First-principles data

Compound & System & Functional & Remark & log10 of the ratio of the uptake rate on H-terminated Si to that on SiO$_{2}$ at 150 °C & log10 of the ratio of the uptake rate on H-terminated Si to that on SiO$_{2}$ at 250 °C & log10 of the ratio of the uptake rate on H-terminated Si to that on SiO$_{2}$ at 350 °C \\
\hline
(100)-oriented Si substrate (2×1, every dimer atom bonded to one H) relative to an amorphous SiO$_{2}$ substrate (4.1 OH/nm²) & initial uptake of tetrakis(dimethylamido)molybdenum with no inhibitor, P$_{prec}$ = 10 Pa & transition-state theory on optB88-vdW//r²SCAN+rVV10 (no better than guessing on published processes) & r2SCAN+rVV10 missed its lab check on sticking probabilities; first steps on ideal surfaces, not a film's selectivity; one patch of a glass that a learned potential made; the slab has a lower form; this approach missed its lab check on selectivity; uptake on H-terminated Si may be too high; uptake on SiO2 may be too high & -4.2 & -4.4 & -4.5 \\